Simulation summary

- Si: silicon with 3 O added and 1 Si removed, structure 070cae: PBEsol energy change from the start 0.10 eV
- RbSc(HPO₃)₂ [P3̄m1, trigonal]: DFT-r2SCAN magnetic moment 0.00 μ_B/atom